First-principles data

We ran r2SCAN on a Ga atom (with a share of the trapped electrons; neighbours O at 1.89, 1.89 and 1.96 Å; nearest metal Ga at 2.66 Å; 1.53 Å from the defect) at an O vacancy (charge 0; the missing O was bonded to 3 Ga; nearest metals Ga at 1.5 Å, Ga at 1.6 Å, Ga at 2.4 Å, In at 3.4 Å and Ga at 3.4 Å) in amorphous In-Ga oxide (In:Ga = 1:1) (remark: such values missed their lab check; a learned potential made the glass; the sign means little, as η is near 1) and found that its quadrupole coupling C_Q of ⁷¹Ga is 14.5 MHz and its field-gradient asymmetry η is 1.

When Ar randomly substituted for Co in Co1 Si2 (space group #225) (defect-to-lattice-site ratio 2.9:100, corresponding to 9% of the cobalt positions) is calculated with LDA on PBEsol geometries (remark: many defects may have changed form on relaxing), the density of states at the Fermi level is 0.27 states/(eV atom).

We ran HSE06 on Al on C's site next to Ge on C's site in C (space group Fd-3m) (in its lowest form at each charge) (remark: the pair may not be bound) and found that its lowest principal value of the elastic dipole (positive if it expands the crystal) (charge 0) is 33.7 eV, its middle principal value of the elastic dipole (positive if it expands the crystal) (charge 0) is 67.6 eV and its highest principal value of the elastic dipole (positive if it expands the crystal) (charge 0) is 67.6 eV.

We ran r2SCAN+rVV10 on the removal of one surface atom as Ir(g) on N-covered Ir(100) at a coverage of 0.9 N atoms/nm², starting from the clean surface (surface area of 1.18 nm² per cell) (remark: not checked against measurements; an upper bound) and found that its removal energy (at the easiest site found, with any ligands taken from the surface) is 7.95 eV.

We ran PBEsol on NaCl-type ZnO with 16.7% Na and 16.7% In substitution on the cation sublattice (no applied stress, one SQS realization with cell contents Zn₃₂Na₈In₈O₄₈) (remark: not checked against measurements) and found that its lattice constant a is 4.382 Å.

When 8-formula-unit perovskite SrZrO₃ supercell with 1 Bi_Sr and 1 K_Sr (0 K clamped monodomain response, lowest-energy atomic arrangement found, zero-stress geometry in P1, axes apc ≤ bpc ≤ cpc) is calculated with r2SCAN+rVV10 with PBEsol's Born charges and ε∞ (remark: this method missed its lab check; functionals give different space groups; the cell is polar, so this may be a frozen ferroelectric's response), the mean static permittivity is 40.5, the static permittivity along a is 40.4, the static permittivity along b is 41.1 and the static permittivity along c is 40.1.

We ran PBEsol on N2 O1 Si2 (space group #36) (sinoite structure (c < b < a), shear system (100)[001], all other stresses zero) and found that its true shear stress (at 21% shear strain) is 12.1 GPa, its true shear stress (at 24.5% shear strain) is 14.0 GPa, its true shear stress (at 28% shear strain) is 15.5 GPa, its true shear stress (at 30.3% shear strain) is 16.0 GPa, its true shear stress (at 31.5% shear strain) is 16.0 GPa and its true shear stress (at 32.4% shear strain) is 15.6 GPa.

When the reaction S-S + HCl → S-Cl + H-S of one molecule with one S-S bond in amorphous GeS2 (at one 2.06 Å bond picked for a low transition state, with the attacked S bonded to 1 S and 1 Ge, and the leaving S to 2 S at an angle of 107° to the bond, at the transition state) is calculated with r2SCAN+rVV10 (remark: a learned potential made the glass; the highest of 3 saddles; a higher saddle may lie on the way), the Bader charge of the attacked S is -0.26 e, the Bader charge of the leaving S is 0.24 e, the Bader charge of the molecule's Cl is -0.62 e and the Bader charge of the transferred H is 0.19 e.

We ran r2SCAN on r2SCAN+rVV10 geometries on a freestanding rutile-type GeO₂ (P42/mnm) nanosheet with (110) faces and a thickness of 4 cation layers (p(2×1), 1 × (3 O → 2 N) per face per 36 Å² cell) (remark: not checked against measurements) and found that its surface energy (mean of both faces, relative to the crystal and free NH3 and H2O at 0 K) is 2.65 J/m², its energy relative to the bulk rutile (P42/mnm) phase and free NH3 and H2O at 0 K is 739.7 meV per cation, its energy change from the bare film (per 3 O replaced by 2 N, taking up NH3 and giving off H2O, negative if favorable) is 3.332 eV and its magnitude of the difference between its faces' vacuum levels is 0.01 eV.

When an In atom (bonded to 6 O; 3.66 Å from the defect) at an O vacancy with one H 4.3 Å away (charge -1; as H on metal; the missing O was bonded to 2 In and 1 Ga; the metals nearest to the vacant site are In at 1.8 Å, In at 2.0 Å, In at 2.2 Å, In at 2.3 Å and In at 3.8 Å) in indium gallium oxide (amorphous, 2 In per 1 Ga) is calculated with r2SCAN (remark: not checked against measurements; a learned potential made the glass; it may ionize in a larger cell; metals trap two of the electrons, and in HSE06 such forms are almost never as stable as charge +1; without the cell's charged background, about 0.2 eV higher per unit of positive charge; with the core hole its sign may differ), the initial-state In 1s binding-energy shift (relative to its element's mean in the defect-free film) is -0.05 eV and the initial-state In 1s binding-energy shift (relative to the same atom without the defect) is -0.09 eV.

When the band of the bend of SiH bonded to three Si (4 modes per cell) beside the reacting site before the step SiH2Cl2(g) → SiHCl2* + H* (at two bonded surface atoms (bare Si and bare Si)) on Si(110) with adsorbed H covering the rest of the surface (in-plane cell area of 1.3 nm²) is calculated with rev-vdW-DF2, the harmonic wavenumber (intensity-weighted mean) is 610 cm-1.

When P4̅m2 InAlP₂ with C at 6.8×10²⁰ cm⁻³ on 3.12% of P sites (ordered alloy phase, periodic dopants in the neutral charge state, undoped r2SCAN lattice vectors, spin-orbit effects omitted) is calculated with LAK on r2SCAN geometries (remark: the same calculation in HSE06 missed its lab check), the calculated change in the band gap on doping (between the host-like band edges) is -0.010 eV.

We ran harmonic transition-state theory on rev-vdW-DF2 on the dissociation of adsorbed CHCCHCHCHO into adsorbed CHCCHCHCO and H on Pt(111) (remark: this method missed its lab check on barriers) and found that its log10 of the forward rate constant in s⁻¹ (200 °C) is 9.9, its log10 of the forward rate constant in s⁻¹ (300 °C) is 10.5, its log10 of the forward rate constant in s⁻¹ (400 °C) is 10.9, its log10 of the backward rate constant in s⁻¹ (300 °C, per site at unit coverages) is 3.0 and its log10 of the reaction probability per collision from the gas (300 °C) is 0.0.

We ran ωB97M-V/SMD//B3LYP-D4 on the transition state in the aqueous cleavage of the Cd-Te bond of Cd(OH)(H2O)2-TeH (a cluster model of CdTe) by acid hydrolysis with H3O⁺ (3 further explicit waters, etchant at 1 mol/L, hydrolysis; at this point: Cd-O forms and Cd-Te breaks) and found that its Cd-Te Wiberg bond order (bond to the leaving group) is 0.08, its intrinsic atomic orbital charge on the central Cd is 1.57 e, its intrinsic atomic orbital charge on the leaving Te is -0.74 e and its Cd-O Wiberg bond order (forming bond) is 0.10.

When the reaction Si-Si + HCl → Si-Cl + H-Si of one molecule with one Si-Si bond in hydrogenated amorphous silicon (a-Si:H) containing 10% hydrogen (H₁₂Si₁₀₈ supercell) (one typical site, d(Si–Si) = 2.41 Å, attacked Si bound to 4 Si, leaving Si to 4 Si, ∠(attacked–leaving–neighbor) = 90°, 107°, 118°) is calculated with PBE0-D3(BJ) on r2SCAN+rVV10 geometries (remark: the same calculation in r2SCAN+rVV10 missed its lab check on reaction energies; a learned potential made the glass; some cells of the glass have a lower form), the reaction energy (from the free gas and the empty glass, negative if favourable) is -0.76 eV.

When initially bare Pd(111), after adsorbing 11.4 Br per nm² (0.79 nm² cell) is calculated with RPBE//r2SCAN+rVV10 (remark: a rebuilt layer, which a real surface needn't reach; its electronic state is in doubt; r2SCAN+rVV10 missed its lab check on level shifts; r2SCAN+rVV10's magnetism here may be an artefact), the work function is 5.37 eV and the change in work function from the unmodified surface is 0.34 eV.

When the surface reaction RhH(PF₃)₄(ads) → RhH(PF₃)₃(ads) + PF₃(ads) on NH-covered Rh(111) (5.7 NH per nm²) (in-plane cell area 1.57 nm²) is calculated with optB88-vdW//rev-vdW-DF2 (remark: the same calculation in rev-vdW-DF2 missed its lab check on clean surfaces' barriers; any barrier to entering the layer is left out), the energy of the transition state relative to the gas-phase reactant is -1.00 eV.

When In on Si's site near the interface of pseudomorphic Si0.75Ge0.25 on Si(001) (distance from interface 1 into Si₀.₇₅Ge₀.₂₅ = 2.1 Å, 4 bonds to Si) is calculated with TASK (remark: one site in one model; shallow levels aren't counted), the stable charge across the gap of Si0.75Ge0.25 is -1 e.

We ran HSE06 at r2SCAN's lattice on a Sc–Si defect pair (Sc_Hf–Si_Hf) in ordered Hf₀.₅Zr₀.₅O₂ (space group #7) (polar orthorhombic phase, Hf and Zr in alternate (001) planes, charge -1, C1 symmetry, local vibrational mode: the 3rd highest of 3) (remark: its lab check passed, but had no case like this; the structure may be metastable in r2SCAN; may lie within the host's longitudinal optical band) and found that its harmonic wavenumber is 836 cm-1.

When H₂ on EtCp-covered Ni/Si-terminated NiSi(111) (1.9 EtCp per nm²) (in-plane cell area 1.54 nm²) is calculated with rev-vdW-DF2, the net Bader charge on the adsorbate is -0.01 e, the work function change on adsorption is 0.00 eV and the highest harmonic wavenumber of the adsorbate is 4235 cm-1.

We ran rev-vdW-DF2 on the Ti(CH₃)Cl₃ + SiH₄ reaction Ti(CH₃)Cl₃(g) + 2 SiH₄(g) → TiSi₂(s) + 2 H₂(g) + CH₄(g) + 3 HCl(g) (remark: this method missed its lab check, putting depositions too far uphill) and found that its electronic reaction energy is 0.85 eV, its reaction free energy with each gas at 1 bar (200 °C) is -0.63 eV, its reaction free energy with each gas at 1 bar (300 °C) is -0.93 eV and its reaction free energy with each gas at 1 bar (400 °C) is -1.24 eV.

We ran r2SCAN on an O vacancy holding one H in amorphous In-Al-Zn oxide (In:Al:Zn = 3:1:2) (charge -1, with H bonded to Zn at 1.71 Å, Zn at 1.79 Å, and 2.93 Å from the nearest O) (remark: a learned potential made the glass; this method's wavenumbers just missed their lab check) and found that its highest harmonic wavenumber of H is 1278 cm-1 and its Bader charge of H is -0.48 e.

We ran HSE06 on r2SCAN geometries on ZnO (space group P63mc) doped with 1.2×10²¹ cm⁻³ V (2.78% of the Zn sublattice) (periodic dopants in charge state q = 0, undoped lattice parameters from r2SCAN, w/o SOC) (remark: this method missed its lab check) and found that its calculated change in the band gap (undoped host with as many electrons in jellium) is -0.136 eV, its rise of the absorption edge (undoped host with as many electrons in jellium) is 1.223 eV, its optical effective mass (undoped host with as many electrons in jellium) is 0.437 m_e and its unscreened plasma energy (undoped host with as many electrons in jellium) is 1.93 eV.

When an O atom (of a hydroxyl; neighbours Zn at 2.01 Å (which has 4 O), In at 2.27 Å (5 O), In at 2.62 Å (7 O); H at 0.970 Å; 0.97 Å from the defect) at interstitial H (charge +1; as a hydroxyl; nearest metals Zn at 2.4 Å, In at 2.7 Å, In at 2.8 Å, Zn at 2.9 Å and Ga at 3.2 Å) in amorphous In-Ga-Zn oxide (In:Ga:Zn = 1:4:1) is calculated with LAK with a full core hole on r2SCAN geometries (remark: such values missed their lab check; a learned potential made the glass), the shift of the onset of the O K-edge absorption (relative to the same atom without the defect) is 1.76 eV and the shift of the centroid of the O K-edge absorption (relative to the same atom without the defect) is 0.80 eV.

We ran LDA on 12.5 cat.% Al-doped monoclinic (P21/c) ZrO₂ with charge-compensating vacancies on 3.12% of the oxygen sites and the dopants filling consecutive cation planes perpendicular to the c axis of the polar phase (Zr₂₈Al₄O₆₂ supercell, cell shape and volume relaxed to zero stress) (remark: not checked against measurements; the monoclinic phase is strongly distorted) and found that its calculated band gap (counting any defect levels) is 3.74 eV.

When the band of the bend of OH bonded to Si (the lower in wavenumber of 2 such; 3 modes per cell) at the reacting site after the step In-O-H* + HfCl4 → In-O-HfCl3* + HCl (earlier: InMe3 binds at O-H and loses Me as CH4, then H2O replaces the grafted group's Me with OH, releasing CH4 (twice)) on α-cristobalite SiO₂(101) surface with 4.9 single silanol groups per nm² (in-plane cell area of 1.6 nm²) is calculated with PBEsol (remark: not checked against measurements; another conformer than in r2SCAN+rVV10; the product may have lower forms), the infrared intensity (per cell, field normal to the surface) is 250 km/mol.

We ran harmonic transition-state theory on RPBE//rev-vdW-DF2 on the reaction Hf(cyclo[CCHCHCHCH])(NH)Cl* → Hf(cyclo[CCHCHCHCH])Cl* + NH* on Hf/N-terminated HfN(100) and found that its log10 of the forward rate constant in s⁻¹ (200 °C) is -9.1, its log10 of the forward rate constant in s⁻¹ (300 °C) is -5.3, its log10 of the forward rate constant in s⁻¹ (400 °C) is -2.6 and its log10 of the backward rate constant in s⁻¹ (300 °C, per site at unit coverages) is 6.3.

We ran ωB97M-V/C-PCM//B3LYP-D4 on the cleavage of the Si–O bond by H₃PO₄ in water for the SiF₃-OSiH₃ cluster model of SiO₂ (4 extra explicit H2O, [etchant] = 1 M, associative alternative to the lowest pathway found) (remark: this method missed its lab check) and found that its Gibbs energy barrier at 25 °C (largest rise from the reactants or any minimum reached first) is 55.5 kJ/mol.

When an O atom (bonded to 3 In and 1 Zn; 3.58 Å from the defect) at interstitial H (charge -1; as a hydroxyl; nearest metals In at 2.4 Å, In at 2.7 Å, In at 2.7 Å, In at 2.8 Å and Zn at 2.8 Å) in indium zinc oxide (amorphous, 2 In per 1 Zn) is calculated with LAK on r2SCAN geometries (remark: such values missed their lab check; a learned potential made the glass; the structure isn't a minimum in HSE06; it may ionize in a larger cell; metals trap two of the electrons, and in HSE06 such forms are almost never as stable as charge +1), the quadrupole coupling C_Q of ¹⁷O is -2.69 MHz.

We ran HSE06-D3(BJ) on r2SCAN+rVV10 geometries on one O2 molecule on free-standing monolayer 1H-MoS2 with a vacancy of one Mo and three of its S neighbours (cut from the upper face) (remark: r2SCAN+rVV10 missed its lab check on the few such cases measured; the defect has reconstructed, with an atom moved to another site; the molecule can also react with the sheet) and found that its adsorption energy (in its physisorption well on the upper side, negative if bound) is -0.161 eV.

We ran HSE06 on oxygen vacancy in 3:1:2 amorphous In-Si-Zn oxide (In:Si:Zn cation ratio) (mean over 4 sampled sites with 2 In + 1 Si around O, Fermi level at the conduction band bottom, relative to ½O₂) (remark: a learned potential made the glass; not checked against measurements; some of its traps are shallow in r2SCAN, and may ionise in a larger cell) and found that its formation energy (charge 0) is 3.95 eV.

We ran LAK on r2SCAN geometries on an O atom (neighbours Zn at 1.90 Å (which has 3 O), Zn at 1.99 Å (4 O), Zn at 2.03 Å (5 O), In at 2.40 Å (5 O); 2.14 Å from the defect) at an O vacancy with one H 3.8 Å away (charge 0; as H on metal; the missing O was bonded to 2 In and 1 Zn; the metals nearest to the vacant site are Zn at 1.6 Å, Ga at 1.8 Å, Zn at 2.2 Å, Zn at 3.1 Å and In at 3.1 Å) in amorphous 2:1:2 indium-gallium-zinc oxide (remark: a learned potential made the glass; this form is never the stable one in HSE06) and found that its net s spin on the atom (in its PAW sphere) is 0.004 electrons and its net p spin on the atom (in its PAW sphere) is 0.059 electrons.